Calculated properties

Calculations on IrOsLaP₂ (P4/nmm) with r²SCAN yield a net magnetization of 0.0 Bohr magnetons per atom.
Calculations on AlPb₂CsTe₄ (I-42m) with r2SCAN+rVV10 yield a net magnetization of 0.0 Bohr magnetons per atom.
Calculations on AlScO₃ (R-3) with r2SCAN+rVV10 yield a net magnetization of 0.0 Bohr magnetons per atom.
Calculations on InTl₃Cl₄ (Pm-3m) with r2SCAN+rVV10 yield a net magnetization of 0.0 Bohr magnetons per atom.